Computed values

[DFT-PBEsol] CoCdCaAs2 in I-4m2, no. 119: magnetic moment = 0.00 μB/atom
[PBE+U] BiMn2MoO8 in C2/m, no. 12: magnetic moment = 0.58 μB/atom
[DFT-PBEsol] NbVO4 in Cmmm, no. 65, 16 GPa: magnetic moment = 0.29 μB/atom
[DFT-PBEsol] RuHfPb2O6 in I4/m, no. 87, +2.4% equibiaxial strain in (110), other strain components zero: magnetic moment = 0.20 μB/atom
[DFT-PBE] VBiN2F2 in Cmmm, no. 65, applied [001]–[100] shear of +2.25%: magnetic moment = 0.18 μB/atom
[DFT-PBEsol] FePtPdNi in Pmmm, +2% uniaxial strain along [010]: magnetic moment = 1.17 μB/atom
[DFT-PBEsol] NiMnBa2O6 in P4/mmm, no. 123, uniaxial [110] strain of +1%: magnetic moment = 0.40 μB/atom
[DFT-PBEsol] Al2PtCo in P4/mmm, no. 123: magnetic moment = 0.18 μB/atom
[rev-vdW-DF2] NbFeS4 in P-6m2, no. 187, +4.5% equibiaxial strain in (0001), other strain components zero: magnetic moment = 0.28 μB/atom
[PBE+D3(BJ)] SnVZr2Se8 in P-3m1, no. 164: magnetic moment = 0.09 μB/atom
[DFT-PBEsol] CuMnO2 in C2/m: magnetic moment = 1.00 μB/atom
[DFT (r2SCAN)] ReNi2FeO6 in R3, no. 146: magnetic moment = 0.30 μB/atom
[DFT-PBEsol] Co4Mn3WP4 in Pm, no. 6, (100) biaxial strain, ε = +0.75%: magnetic moment = 0.84 μB/atom
[BLYP] CrY2CaO6 in R-3, no. 148, (0001) biaxial strain, ε = -1%: magnetic moment = 0.20 μB/atom
[PBE+U] Gd2SrSe4 in I-42d, no. 122: magnetic moment = 0.00 μB/atom
[DFT-PBE] Co2V in P-3m1, no. 164: magnetic moment = 0.56 μB/atom